Calculated properties

formula & symmetry & method & volume [A^3/atom] \\
\hline
Cu$_7$O$_3$ & R$\bar{3}$ & r2SCAN meta-GGA & 12 \\
Ni$_8$Be$_3$AlSi$_4$ & R3 & r2SCAN meta-GGA & 10 \\
Rb$_5$K$_4$Pt$_2$C$_4$I$_5$ & C2 & r²SCAN+rVV10 & 37 \\
BiCu$_4$O$_3$ & P$\bar{1}$ & r²SCAN+rVV10 & 13 \\